Q: What does r²SCAN with half a core hole give for an O atom (neighbours Ga at 1.86 Å (which has 4 O), Ga at 1.95 Å (5 O), In at 2.13 Å (6 O)) in amorphous indium-gallium oxide (1:2 In:Ga) (defect-free, melt-quenched sample 3, broadened by 1 eV, energy scale aligned to the experimental peak of ZnO) (remark: such values missed their lab check; a learned potential made the glass)?
A: The E_onset (O K-edge, σ = 0.25 Mb) is 531.95 eV, the O K-edge XAS intensity-weighted average energy (IWAE, 528–548 eV) is 539.33 eV, the X-ray absorption peak energy E_p (O K edge, 1st of 4 peaks) is 534.1 eV, the hν at the 2nd of 4 O K-edge absorption maxima is 536.4 eV, the energy of the 3rd of 4 peaks in the O K-edge XAS spectrum is 541.3 eV and the O K-edge XAS peak position (4th of 4 peaks) is 546.1 eV.

Q: What does r²SCAN with a full core hole give for an O atom (neighbours Ga at 1.79 Å (which has 4 O), Ga at 1.81 Å (5 O), Zn at 2.03 Å (4 O)) in amorphous gallium-zinc oxide (1:1 Ga:Zn) (defect-free, melt-quenched sample 3, broadened by 1 eV, energy scale aligned to the experimental peak of ZnO) (remark: such values missed their lab check; a learned potential made the glass)?
A: The E_onset (O K-edge, σ = 0.25 Mb) is 532.54 eV, the O K-edge XAS intensity-weighted average energy (IWAE, 528–548 eV) is 539.20 eV, the X-ray absorption peak energy E_p (O K edge, 1st of 2 peaks) is 537.7 eV and the hν at the 2nd of 2 O K-edge absorption maxima is 542.2 eV.

Task: estimate the r²SCAN with a full core hole result for an O atom (neighbours Ga at 1.80 Å (which has 4 O), In at 2.05 Å (5 O), In at 2.21 Å (6 O)) in amorphous indium-gallium oxide (1:1 In:Ga) (defect-free, melt-quenched sample 8, broadened by 1 eV, energy scale aligned to the experimental peak of ZnO) (remark: such values missed their lab check; a learned potential made the glass).
Answer: E_onset (O K-edge, σ = 0.25 Mb) 532.04 eV, O K-edge XAS intensity-weighted average energy (IWAE, 528–548 eV) 538.72 eV, X-ray absorption peak energy E_p (O K edge, 1st of 3 peaks) 533.9 eV, hν at the 2nd of 3 O K-edge absorption maxima 537.8 eV and energy of the 3rd of 3 peaks in the O K-edge XAS spectrum 540.0 eV

Q: What does LAK with a full core hole on r²SCAN geometries give for an O atom (neighbours Ga at 1.94 Å (which has 5 O), Ga at 2.07 Å (5 O), In at 2.08 Å (5 O), In at 2.36 Å (6 O)) in amorphous indium-gallium oxide (2:1 In:Ga) (defect-free, melt-quenched sample 4, broadened by 1 eV, energy scale aligned to the experimental peak of ZnO) (remark: such values missed their lab check; a learned potential made the glass)?
A: The E_onset (O K-edge, σ = 0.25 Mb) is 531.90 eV, the O K-edge XAS intensity-weighted average energy (IWAE, 528–548 eV) is 538.66 eV, the X-ray absorption peak energy E_p (O K edge, 1st of 3 peaks) is 534.4 eV, the hν at the 2nd of 3 O K-edge absorption maxima is 537.6 eV and the energy of the 3rd of 3 peaks in the O K-edge XAS spectrum is 540.8 eV.

Q: What does LAK with a full core hole on r²SCAN geometries give for an O atom (of a hydroxyl; neighbours Ga at 1.88 Å (which has 4 O), In at 2.18 Å (6 O); H at 0.969 Å; 0.97 Å from the defect) at interstitial H (charge +1; as a hydroxyl; nearest metals Ga at 2.4 Å, In at 2.6 Å, Zn at 2.7 Å, Ga at 2.9 Å and Zn at 3.4 Å) in a-InGaZnO4 at a low density of 5.24 g/cm³ (1 eV broadening applied, energy calibrant: measured ZnO peak) (remark: such values missed their lab check; a learned potential made the glass)?
A: The E_onset (O K-edge, σ = 0.25 Mb) is 533.65 eV, the O K-edge XAS intensity-weighted average energy (IWAE, 528–548 eV) is 539.39 eV, the X-ray absorption peak energy E_p (O K edge, 1st of 3 peaks) is 535.8 eV, the hν at the 2nd of 3 O K-edge absorption maxima is 540.3 eV and the energy of the 3rd of 3 peaks in the O K-edge XAS spectrum is 546.4 eV.

Task: estimate the r²SCAN with a full core hole result for an O atom (neighbours Ga at 1.83 Å (which has 4 O), Ga at 1.92 Å (4 O), Ga at 1.96 Å (5 O), Zn at 2.39 Å (5 O); 3.71 Å from the defect) at an O vacancy (charge +2; the missing O was bonded to 3 Ga; nearest metals Ga at 1.9 Å, Ga at 2.6 Å, Ga at 2.8 Å, Ga at 3.0 Å and Ga at 3.0 Å) in amorphous Ga-Zn oxide (Ga:Zn = 5:1) (1 eV broadening, energy scale calibrated to ZnO's measured peak) (remark: such values missed their lab check; a learned potential made the glass; includes a lasting rearrangement of the glass).
Answer: E_onset (O K-edge, σ = 0.25 Mb) 532.89 eV, O K-edge XAS intensity-weighted average energy (IWAE, 528–548 eV) 538.76 eV, X-ray absorption peak energy E_p (O K edge, 1st of 4 peaks) 534.2 eV, hν at the 2nd of 4 O K-edge absorption maxima 536.3 eV, energy of the 3rd of 4 peaks in the O K-edge XAS spectrum 538.1 eV and O K-edge XAS peak position (4th of 4 peaks) 545.5 eV

Task: estimate the r²SCAN with half a core hole result for an O atom (neighbours Zn at 1.87 Å (which has 3 O), Zn at 1.94 Å (4 O), Zn at 2.03 Å (4 O), Zn at 2.14 Å (4 O); 2.28 Å from the defect) at an O vacancy (charge +2; the missing O was bonded to 1 In and 2 Zn; nearest metals Zn at 2.1 Å, Zn at 2.1 Å, In at 2.5 Å, In at 3.4 Å and Zn at 3.5 Å) in amorphous indium-zinc oxide (1:1 In:Zn) (1 eV broadening applied, energy calibrant: measured ZnO peak) (remark: such values missed their lab check; a learned potential made the glass).
Answer: E_onset (O K-edge, σ = 0.25 Mb) 531.45 eV, O K-edge XAS intensity-weighted average energy (IWAE, 528–548 eV) 538.79 eV, X-ray absorption peak energy E_p (O K edge, 1st of 3 peaks) 535.1 eV, hν at the 2nd of 3 O K-edge absorption maxima 540.4 eV and energy of the 3rd of 3 peaks in the O K-edge XAS spectrum 545.7 eV

Q: What does LAK with a full core hole on r²SCAN geometries give for an O atom (neighbours Zn at 1.98 Å (which has 4 O), Zn at 1.99 Å (4 O), Zn at 2.00 Å (4 O), Zn at 2.06 Å (4 O)) in amorphous In-Zn oxide (In:Zn = 1:5) (defect-free, quenched sample 1, 1 eV broadening, energy scale calibrated to ZnO's measured peak) (remark: such values missed their lab check; a learned potential made the glass)?
A: The E_onset (O K-edge, σ = 0.25 Mb) is 531.96 eV, the O K-edge XAS intensity-weighted average energy (IWAE, 528–548 eV) is 538.32 eV, the X-ray absorption peak energy E_p (O K edge, 1st of 3 peaks) is 534.6 eV, the hν at the 2nd of 3 O K-edge absorption maxima is 539.4 eV and the energy of the 3rd of 3 peaks in the O K-edge XAS spectrum is 546.3 eV.

Q: What does r²SCAN with a full core hole give for an O atom (neighbours Zn at 1.90 Å (which has 3 O), Zn at 1.97 Å (4 O), Zn at 2.02 Å (4 O), Zn at 2.05 Å (4 O); 2.74 Å from the defect) at an O vacancy (charge +2; the missing O was bonded to 1 Ga and 3 Zn; nearest metals Zn at 2.3 Å, Zn at 2.5 Å, Zn at 2.6 Å, Ga at 2.8 Å and Zn at 3.2 Å) in a-In–Ga–Zn–O with cation ratio In:Ga:Zn = 1:3:6 (1 eV broadening applied, energy calibrant: measured ZnO peak) (remark: such values missed their lab check; a learned potential made the glass; includes a lasting rearrangement of the glass)?
A: The E_onset (O K-edge, σ = 0.25 Mb) is 532.16 eV, the O K-edge XAS intensity-weighted average energy (IWAE, 528–548 eV) is 538.34 eV, the X-ray absorption peak energy E_p (O K edge, 1st of 2 peaks) is 534.1 eV and the hν at the 2nd of 2 O K-edge absorption maxima is 537.0 eV.

Task: estimate the r²SCAN with a full core hole result for an O atom (of a hydroxyl; neighbours Ga at 1.94 Å (which has 4 O), Zn at 2.19 Å (5 O), Zn at 2.31 Å (4 O); H at 0.973 Å; 0.97 Å from the defect) at interstitial H (charge +1; as a hydroxyl; nearest metals Zn at 2.4 Å, Ga at 2.5 Å, In at 2.7 Å, Zn at 2.8 Å and Ga at 3.1 Å) in amorphous In-Ga-Zn oxide (In:Ga:Zn = 2:1:1) (1 eV broadening, energy scale calibrated to ZnO's measured peak) (remark: such values missed their lab check; a learned potential made the glass).
Answer: E_onset (O K-edge, σ = 0.25 Mb) 534.09 eV, O K-edge XAS intensity-weighted average energy (IWAE, 528–548 eV) 539.08 eV and E_peak of the O K-edge absorption (single peak) 536.3 eV

Task: estimate the r²SCAN with half a core hole result for an O atom (neighbours Ga at 1.83 Å (which has 4 O), Zn at 1.86 Å (4 O), In at 2.17 Å (6 O); 2.95 Å from the defect) at an O vacancy (charge 0; the missing O was bonded to 2 In and 1 Zn; nearest metals In at 1.6 Å, In at 2.3 Å, Ga at 2.8 Å, Zn at 2.9 Å and Ga at 3.4 Å) in amorphous In-Ga-Zn oxide (In:Ga:Zn = 3:2:1) (1 eV broadening, energy scale calibrated to ZnO's measured peak) (remark: such values missed their lab check; a learned potential made the glass).
Answer: E_onset (O K-edge, σ = 0.25 Mb) 532.41 eV, O K-edge XAS intensity-weighted average energy (IWAE, 528–548 eV) 538.84 eV, X-ray absorption peak energy E_p (O K edge, 1st of 3 peaks) 535.7 eV, hν at the 2nd of 3 O K-edge absorption maxima 538.0 eV and energy of the 3rd of 3 peaks in the O K-edge XAS spectrum 545.7 eV

Task: estimate the LAK with a full core hole on r²SCAN geometries result for an O atom (neighbours Ga at 1.85 Å (which has 4 O), Zn at 2.06 Å (4 O), In at 2.08 Å (5 O)) in amorphous In-Ga-Zn oxide (In:Ga:Zn = 3:1:2) (defect-free, quenched sample 6, 1 eV broadening, energy scale calibrated to ZnO's measured peak) (remark: such values missed their lab check; a learned potential made the glass).
Answer: E_onset (O K-edge, σ = 0.25 Mb) 531.67 eV, O K-edge XAS intensity-weighted average energy (IWAE, 528–548 eV) 538.33 eV, X-ray absorption peak energy E_p (O K edge, 1st of 2 peaks) 534.3 eV and hν at the 2nd of 2 O K-edge absorption maxima 546.8 eV

Task: estimate the r²SCAN with a full core hole result for an O atom (neighbours Ga at 1.82 Å (which has 4 O), Ga at 1.82 Å (4 O), Zn at 1.93 Å (4 O)) in amorphous Ga-Zn oxide (Ga:Zn = 1:2) (defect-free, quenched sample 6, 1 eV broadening, energy scale calibrated to ZnO's measured peak) (remark: such values missed their lab check; a learned potential made the glass).
Answer: E_onset (O K-edge, σ = 0.25 Mb) 533.03 eV, O K-edge XAS intensity-weighted average energy (IWAE, 528–548 eV) 539.13 eV, X-ray absorption peak energy E_p (O K edge, 1st of 2 peaks) 534.9 eV and hν at the 2nd of 2 O K-edge absorption maxima 536.4 eV

Task: estimate the r²SCAN with half a core hole result for an O atom (neighbours Zn at 1.94 Å (which has 4 O), In at 2.10 Å (6 O), In at 2.29 Å (5 O), In at 2.34 Å (5 O)) in amorphous indium-zinc oxide (5:1 In:Zn) (lower-energy rearrangement of defect-free quenched sample 7, with a broadening of 1 eV, photon energies calibrated to the peak measured for ZnO) (remark: such values missed their lab check; a learned potential made the glass).
Answer: E_onset (O K-edge, σ = 0.25 Mb) 531.32 eV, O K-edge XAS intensity-weighted average energy (IWAE, 528–548 eV) 538.35 eV, X-ray absorption peak energy E_p (O K edge, 1st of 3 peaks) 533.7 eV, hν at the 2nd of 3 O K-edge absorption maxima 537.8 eV and energy of the 3rd of 3 peaks in the O K-edge XAS spectrum 539.9 eV

Task: estimate the r²SCAN with a full core hole result for an O atom (neighbours Zn at 2.02 Å (which has 4 O), In at 2.06 Å (5 O), In at 2.16 Å (4 O), In at 2.24 Å (6 O)) in amorphous indium-zinc oxide (2:1 In:Zn) (defect-free, melt-quenched sample 1, broadened by 1 eV, energy scale aligned to the experimental peak of ZnO) (remark: such values missed their lab check; a learned potential made the glass).
Answer: E_onset (O K-edge, σ = 0.25 Mb) 531.64 eV, O K-edge XAS intensity-weighted average energy (IWAE, 528–548 eV) 538.32 eV, X-ray absorption peak energy E_p (O K edge, 1st of 3 peaks) 533.0 eV, hν at the 2nd of 3 O K-edge absorption maxima 537.3 eV and energy of the 3rd of 3 peaks in the O K-edge XAS spectrum 539.3 eV

Task: estimate the LAK with a full core hole on r²SCAN geometries result for an O atom (neighbours Ga at 1.82 Å (which has 4 O), Zn at 2.00 Å (4 O), In at 2.18 Å (6 O)) in a-In–Ga–Zn–O with cation ratio In:Ga:Zn = 1:4:1 (defect-free, melt-quenched sample 5, broadened by 1 eV, energy scale aligned to the experimental peak of ZnO) (remark: such values missed their lab check; a learned potential made the glass).
Answer: E_onset (O K-edge, σ = 0.25 Mb) 531.96 eV, O K-edge XAS intensity-weighted average energy (IWAE, 528–548 eV) 538.52 eV, X-ray absorption peak energy E_p (O K edge, 1st of 3 peaks) 534.3 eV, hν at the 2nd of 3 O K-edge absorption maxima 538.0 eV and energy of the 3rd of 3 peaks in the O K-edge XAS spectrum 544.8 eV

Task: estimate the r²SCAN with half a core hole result for an O atom (neighbours Ga at 1.84 Å (which has 4 O), Ga at 1.87 Å (4 O), Ga at 1.95 Å (5 O)) in amorphous gallium-zinc oxide (2:1 Ga:Zn) (defect-free, melt-quenched sample 4, broadened by 1 eV, energy scale aligned to the experimental peak of ZnO) (remark: such values missed their lab check; a learned potential made the glass).
Answer: E_onset (O K-edge, σ = 0.25 Mb) 533.10 eV, O K-edge XAS intensity-weighted average energy (IWAE, 528–548 eV) 539.48 eV, X-ray absorption peak energy E_p (O K edge, 1st of 4 peaks) 534.7 eV, hν at the 2nd of 4 O K-edge absorption maxima 536.5 eV, energy of the 3rd of 4 peaks in the O K-edge XAS spectrum 539.8 eV and O K-edge XAS peak position (4th of 4 peaks) 544.5 eV

Task: estimate the LAK with a full core hole on r²SCAN geometries result for an O atom (neighbours Ga at 1.79 Å (which has 4 O), Zn at 1.92 Å (4 O), Zn at 1.93 Å (4 O)) in amorphous gallium-zinc oxide (1:5 Ga:Zn) (defect-free, melt-quenched sample 2, broadened by 1 eV, energy scale aligned to the experimental peak of ZnO) (remark: such values missed their lab check; a learned potential made the glass).
Answer: E_onset (O K-edge, σ = 0.25 Mb) 531.97 eV, O K-edge XAS intensity-weighted average energy (IWAE, 528–548 eV) 538.62 eV, X-ray absorption peak energy E_p (O K edge, 1st of 2 peaks) 536.3 eV and hν at the 2nd of 2 O K-edge absorption maxima 543.9 eV

Q: What does LAK with a full core hole on r²SCAN geometries give for an O atom (neighbours Zn at 1.96 Å (which has 4 O), In at 2.06 Å (5 O), In at 2.10 Å (5 O); 2.63 Å from the defect) at an O vacancy (charge 0; the missing O was bonded to 2 Ga and 1 Zn; nearest metals Ga at 1.5 Å, Zn at 1.8 Å, In at 2.5 Å, Ga at 3.0 Å and Zn at 3.2 Å) in a-In–Ga–Zn–O with cation ratio In:Ga:Zn = 2:3:1 (1 eV broadening applied, energy calibrant: measured ZnO peak) (remark: such values missed their lab check; a learned potential made the glass)?
A: The E_onset (O K-edge, σ = 0.25 Mb) is 530.90 eV, the O K-edge XAS intensity-weighted average energy (IWAE, 528–548 eV) is 538.52 eV, the X-ray absorption peak energy E_p (O K edge, 1st of 3 peaks) is 533.1 eV, the hν at the 2nd of 3 O K-edge absorption maxima is 537.0 eV and the energy of the 3rd of 3 peaks in the O K-edge XAS spectrum is 539.8 eV.

Task: estimate the r²SCAN with half a core hole result for a random O atom in amorphous In-Ga-Zn oxide (In:Ga:Zn = 3:1:1) (defect-free) (remark: such values missed their lab check; a learned potential made the glass).
Answer: photon energy at which the O K-edge absorption cross-section rises to 0.25 Mb (mean of 64 sites, 1 eV broadening, calibrated on the experimental ZnO peak) 531.72 eV, min E_onset of the O K edge (64 sites, σ_abs = 0.25 Mb, broadening 1 eV, aligned to exp. ZnO peak) 530.55 eV, highest site-resolved O K-edge NEXAFS onset (64 sites, threshold of 0.25 Mb, spectra broadened by 1 eV and calibrated to the experimental peak of ZnO) 533.06 eV, 1σ scatter of the O K-edge XAS onset over 64 sites 0.46 eV, mean O K-edge onset energy of the 15 sites coordinated by 2 In and 1 Ga (at a cross section of 0.25 Mb, 1 eV broadening, aligned to the experimental ZnO peak) 531.83 eV and mean O K-edge NEXAFS onset of the 7 sites having 2 In, 1 Ga and 1 Zn as bonded neighbours (threshold of 0.25 Mb, spectra broadened by 1 eV and calibrated to the experimental peak of ZnO) 531.98 eV

Q: What does r²SCAN with half a core hole give for an O atom (of a hydroxyl; neighbours Ga at 1.95 Å (which has 4 O), Ga at 2.24 Å (5 O), In at 2.24 Å (6 O); H at 0.995 Å; 0.99 Å from the defect) at interstitial H (charge +1; as a hydroxyl; nearest metals Ga at 2.4 Å, Ga at 2.5 Å, Ga at 2.6 Å, In at 2.8 Å and Ga at 2.8 Å) in amorphous indium-gallium oxide (1:5 In:Ga) (1 eV broadening applied, energy calibrant: measured ZnO peak) (remark: such values missed their lab check; a learned potential made the glass)?
A: The E_onset (O K-edge, σ = 0.25 Mb) is 533.83 eV, the O K-edge XAS intensity-weighted average energy (IWAE, 528–548 eV) is 540.58 eV, the X-ray absorption peak energy E_p (O K edge, 1st of 2 peaks) is 538.1 eV and the hν at the 2nd of 2 O K-edge absorption maxima is 541.6 eV.

Q: What does r²SCAN with a full core hole give for an O atom (neighbours Zn at 2.01 Å (which has 4 O), Zn at 2.04 Å (5 O), Zn at 2.09 Å (4 O), In at 2.21 Å (5 O)) in amorphous indium-zinc oxide (1:2 In:Zn) (defect-free, melt-quenched sample 4, broadened by 1 eV, energy scale aligned to the experimental peak of ZnO) (remark: such values missed their lab check; a learned potential made the glass)?
A: The E_onset (O K-edge, σ = 0.25 Mb) is 531.66 eV, the O K-edge XAS intensity-weighted average energy (IWAE, 528–548 eV) is 538.11 eV, the X-ray absorption peak energy E_p (O K edge, 1st of 3 peaks) is 534.1 eV, the hν at the 2nd of 3 O K-edge absorption maxima is 537.6 eV and the energy of the 3rd of 3 peaks in the O K-edge XAS spectrum is 541.6 eV.

Task: estimate the r²SCAN with a full core hole result for an O atom (neighbours Ga at 1.83 Å (which has 5 O), Ga at 1.99 Å (6 O), In at 2.14 Å (5 O), In at 2.36 Å (5 O); 2.85 Å from the defect) at an O vacancy (charge 0; the missing O was bonded to 4 In; nearest metals In at 1.7 Å, In at 2.3 Å, In at 2.6 Å, In at 2.7 Å and Ga at 2.9 Å) in amorphous indium-gallium oxide (3:1 In:Ga) (1 eV broadening applied, energy calibrant: measured ZnO peak) (remark: such values missed their lab check; a learned potential made the glass; it may ionize in a larger cell).
Answer: E_onset (O K-edge, σ = 0.25 Mb) 532.19 eV, O K-edge XAS intensity-weighted average energy (IWAE, 528–548 eV) 538.74 eV, X-ray absorption peak energy E_p (O K edge, 1st of 3 peaks) 534.8 eV, hν at the 2nd of 3 O K-edge absorption maxima 537.3 eV and energy of the 3rd of 3 peaks in the O K-edge XAS spectrum 541.4 eV

Q: What does LAK with a full core hole on r²SCAN geometries give for an O atom (neighbours Ga at 1.86 Å (which has 5 O), Zn at 2.01 Å (4 O), In at 2.08 Å (5 O)) in amorphous In-Ga-Zn oxide (In:Ga:Zn = 2:1:2) (defect-free, quenched sample 5, 1 eV broadening, energy scale calibrated to ZnO's measured peak) (remark: such values missed their lab check; a learned potential made the glass)?
A: The E_onset (O K-edge, σ = 0.25 Mb) is 531.70 eV, the O K-edge XAS intensity-weighted average energy (IWAE, 528–548 eV) is 538.35 eV, the X-ray absorption peak energy E_p (O K edge, 1st of 3 peaks) is 533.8 eV, the hν at the 2nd of 3 O K-edge absorption maxima is 536.2 eV and the energy of the 3rd of 3 peaks in the O K-edge XAS spectrum is 543.1 eV.